Calculated properties

| formula | symmetry | system | method | remark | formation energy [eV] |
|---|---|---|---|---|---|
| Ga₇P₂AsSb₄ | R3m, no. 160 | neutral native P interstitial, 42-atom cell, from the pure elements | PET-MAD-S 1.6 (machine-learned potential) | - | 2.0 |
| Pb₃SnSe₂Te₂ | R3m, no. 160 | neutral antisite Sn on the Se sublattice (next to 6 Pb), 32-atom cell, from the pure elements | PBEsol | doubtful | 2.2 |
| YPt2Al3 | P-3m1 | neutral Y-on-Pt antisite, 54-atom cell, from the pure elements | r²SCAN | - | 3.4 |
| AlB₂P₃ | Pmm2, no. 25 | neutral missing Al atom, 48-atom cell, from the pure elements | PBEsol | doubtful: the cell isn't fully relaxed | 1.7 |